In experiments on unstrained Ni (Fm-3m), the saturation moment per atom is 0.606 μB (at absolute zero). With WC, we obtain for hcp Ni (P63/mmc) (+3% uniaxial strain along [0001]) a net spin moment of 0.6 Bohr magnetons per atom.

With HSE06+D3(BJ), we obtain for PtTi2Se6 (C2/m, No. 12) (at 3 GPa) a calculated Eg of 0.0 eV.

With r²SCAN, we obtain for Fe3PtNi12 (P4/mmm) a calculated Eg of 0.0 eV.

Calculations on TiNaS2 (P-3m1, No. 164) with GGA-PBEsol yield an average DOS within approximately ±0.2 eV of the Fermi level of 0.569 states/eV per atom, a mean Fermi speed of 3.332 10⁵ m/s, a polycrystalline shear modulus in the Voigt-Reuss-Hill approximation of 42.22 GPa, a VRH-averaged elastic modulus E of 104.7 GPa, an elastic constant C11 of 130.3 GPa and an elastic constant C12 of 36.32 GPa.

With SevenNet-l3i5 (machine-learned potential), we obtain for CoPdSi (P63/mmc) an E_form of -0.4 eV/atom.

With r²SCAN, we obtain for Ti4MoCu3 (P4/mmm) (-1.6% uniaxial strain along [100]) an average DOS within approximately ±0.2 eV of the Fermi level of 0.786 states/eV per atom, a spin polarization ratio near the Fermi energy of 1.89 %, a highest spin moment of any atom of 0.756 μ_B, a strain energy per atom of 1.736 meV/atom and a tension-positive uniaxial stress of -1.896 GPa.

With HSE, we obtain for TaRuGe (P-6m2) an E_form of -0.5 eV/atom.

Calculations on InV4NiSe8 (F-43m) with r²SCAN (remark: doubtful) yield an average volume per atom of 21 Å³ per atom.

Calculations on Hf2NbCr3N6 (P3m1, No. 156) with HSE yield a calculated Eg of 0.0 eV.

Calculations on Zr6CBi (R-3) with SevenNet-0 (machine-learned potential) yield an elastic constant C44 of 14.26 GPa, a VRH Poisson's ratio of 0.399, a longitudinal sound velocity vl (polycrystalline) of 3.729 km/s, a polycrystalline transverse sound velocity of 1.528 km/s and a Debye temperature ΘD from the average sound velocity of 184.1 K.

With LDA+SOC, we obtain for CTe14 (R-3m) a calculated Eg (direct) of 0.497 eV.

With PET-MAD-S 1.6 (machine-learned potential), we obtain for Sn4Ge2Se3Te3 (P2/m, No. 10) (-0.5% biaxial strain parallel to (001)) an average volume per atom of 28 Å³ per atom.